Computed values

Task: estimate the a test of r²SCAN+U's magnetic order (no splitting calculated) result for LiVF5 in C2/c (remark: not an altermagnet).
Answer: mean altermagnetic splitting in HSE06 0.000 eV